Computed values

crystal & symmetry & method & result \\
\hline
VAsTe & No. 71 & DFT-r2SCAN & states at the Fermi level per eV per atom of its element (V 3d) 0.49; states at the Fermi level per eV per atom of its element (As 4s) 0.024; states at the Fermi level per eV per atom of its element (As 4p) 0.15; states at the Fermi level per eV per atom of its element (Te 5s) 0.008; states at the Fermi level per eV per atom of its element (Te 5p) 0.22 \\
LaPd$_{2}$O$_{4}$ & No. 88 & DFT-r2SCAN & states at the Fermi level per eV per atom of its element (La 5d) 0.055; states at the Fermi level per eV per atom of its element (La 4f) 0.032; states at the Fermi level per eV per atom of its element (Pd 4d) 1.04; states at the Fermi level per eV per atom of its element (O 2p) 0.35 \\
AgGaAl2 & R-3m & DFT-r2SCAN & states at the Fermi level per eV per atom of its element (Ag 4d) 0.057; states at the Fermi level per eV per atom of its element (Ga 4s) 0.090; states at the Fermi level per eV per atom of its element (Ga 4p) 0.26; states at the Fermi level per eV per atom of its element (Al 3p) 0.20 \\
SrLaCu$_{2}$Si$_{2}$ & No. 164 & DFT-r2SCAN & states at the Fermi level per eV per atom of its element (Sr 4d) 0.15; states at the Fermi level per eV per atom of its element (La 5d) 0.28; states at the Fermi level per eV per atom of its element (La 4f) 0.057; states at the Fermi level per eV per atom of its element (Cu 3d) 0.11; states at the Fermi level per eV per atom of its element (Si 3p) 0.46 \\
La4MgRu & F-43m & DFT-r2SCAN & states at the Fermi level per eV per atom of its element (La 5d) 1.01; states at the Fermi level per eV per atom of its element (La 4f) 0.078; states at the Fermi level per eV per atom of its element (Ru 4d) 0.34 \\
BaRhSn5 & P4/mmm & DFT-r2SCAN & states at the Fermi level per eV per atom of its element (Ba 5d) 0.14; states at the Fermi level per eV per atom of its element (Rh 4d) 0.33; states at the Fermi level per eV per atom of its element (Sn 5s) 0.044; states at the Fermi level per eV per atom of its element (Sn 5p) 0.23 \\
CaMg$_{4}$Zn$_{2}$ & No. 166 & DFT-r2SCAN & states at the Fermi level per eV per atom of its element (Ca 3d) 0.77; states at the Fermi level per eV per atom of its element (Zn 3d) 0.003 \\
Sr$_{2}$Zn$_{4}$InSi$_{3}$ & No. 115 & DFT-r2SCAN & states at the Fermi level per eV per atom of its element (Sr 4d) 0.23; states at the Fermi level per eV per atom of its element (Zn 3d) 0.011; states at the Fermi level per eV per atom of its element (In 5s) 0.091; states at the Fermi level per eV per atom of its element (In 5p) 0.30; states at the Fermi level per eV per atom of its element (Si 3p) 0.28 \\
Pd$_{7}$In & No. 139 & DFT-r2SCAN & states at the Fermi level per eV per atom of its element (Pd 4d) 1.26; states at the Fermi level per eV per atom of its element (In 5s) 0.13; states at the Fermi level per eV per atom of its element (In 5p) 0.18 \\
Ca$_{2}$Pd$_{3}$ZnSn$_{4}$ & No. 115 & DFT-r2SCAN & states at the Fermi level per eV per atom of its element (Ca 3d) 0.35; states at the Fermi level per eV per atom of its element (Pd 4d) 0.24; states at the Fermi level per eV per atom of its element (Zn 3d) 0.014; states at the Fermi level per eV per atom of its element (Sn 5s) 0.059; states at the Fermi level per eV per atom of its element (Sn 5p) 0.53 \\
Ti$_{3}$Ga$_{5}$ & No. 63 & DFT-r2SCAN & states at the Fermi level per eV per atom of its element (Ti 3d) 0.94; states at the Fermi level per eV per atom of its element (Ga 4s) 0.015; states at the Fermi level per eV per atom of its element (Ga 4p) 0.13 \\
CrNi14Ge & P4/mmm & DFT-r2SCAN & states at the Fermi level per eV per atom of its element (Cr 3d) 0.96; states at the Fermi level per eV per atom of its element (Ni 3d) 1.05; states at the Fermi level per eV per atom of its element (Ge 4s) 0.037; states at the Fermi level per eV per atom of its element (Ge 4p) 0.30 \\